First-principles data

Compound; Case; Theory; Remark; Result
clean Ge(100)-p(2×2) surface with asymmetric dimers; "Mo atom (in MoO2; bonded to 2 O, and to 2 Ge of the surface) of the adsorbed product of the step MoO2Cl* → MoO2* + Cl* (earlier: MoO2Cl2 dissociates at its bond to Cl), coverage 0.78 per nm²"; r2SCAN ΔSCF on r2SCAN+rVV10 geometries; "not checked against measurements; the product may have lower forms; less sure for a transition metal in a compound"; Mo 3d5/2 core-level shift in the initial-state approximation, referenced to Mo with 2 O and 2 Cl bonded neighbours in gaseous MoO2Cl2 -2.68 eV
clean (-111) face of ZrO2 in the monoclinic phase; Mo atom (bonded to O and 4 Cl, and to O of the surface) of intact adsorbed MoOCl4, coverage 0.75 per nm²; r2SCAN ΔSCF on r2SCAN+rVV10 geometries; "not checked against measurements; partly dissociated, with a bond stretched by over 18%; less sure for a transition metal in a compound"; initial-state Mo 3d5/2 core-level shift vs. Mo bonded to O and 4 Cl in gas-phase MoOCl4 -0.88 eV